monoclinic Ga₂AlP₃ in Cc, monoclinic / r2SCAN meta-GGA / unit cell dimension a 11.54 Å / b-axis lattice constant 6.665 Å / unit-cell parameter c 7.416 Å / ρ 3.531 g cm⁻³ / ⟨dNN⟩ 2.360 Å / lattice parameter β (conventional cell) 121.2 °
trigonal InGaAlSb₃ in P3m1, trigonal, antimony-site silicon (Si_Sb) (next to 1 Al and 3 Ga), 1 of 12 replaced / DFT (PBEsol) / unit cell dimension a 4.381 Å / unit-cell parameter c 10.84 Å / average distance from the dopant site to its 4 nearest neighbors 2.456 Å / ΔV_atom/V_atom -2.661 %
trigonal Hf₂ZrC₂N in P3m1, trigonal, (0001) biaxial strain, ε∥ = +2.4% / DFT (PBE) / unit cell dimension a 3.356 Å / unit-cell parameter c 7.929 Å
orthorhombic TiMo₂ReS₈ in Pmm2, orthorhombic, sulfur-site selenium (Se_S) (next to 2 Mo and 1 Ti), 1 of 16 replaced / PBE+D3(BJ) / unit cell dimension a 3.194 Å / b-axis lattice constant 11.74 Å / unit-cell parameter c 5.542 Å / average distance from the dopant site to its 3 nearest neighbors 2.527 Å / ΔV_atom/V_atom 1.253 %